{"formula": "amorphous phase of InGaZnO4 (270 K/ps quench)", "case": "O atom (bonded to 1 In and 2 Ga; to 2 In and 2 Ga without the defect; 3.65 Å from the defect) at interstitial H (charge -1; as a hydroxyl; nearest metals Ga at 2.6 Å, Zn at 2.6 Å, Ga at 2.7 Å, Zn at 2.7 Å and In at 3.0 Å)", "xc": "HSE06 on r²SCAN geometries", "remark": "such values missed their lab check; a learned potential made the glass; it may ionize in a larger cell; metals trap two of the electrons, and in HSE06 such forms are almost never as stable as charge +1; includes a lasting rearrangement of the glass", "quadrupole coupling C_Q of ¹⁷O [MHz]": 5.86}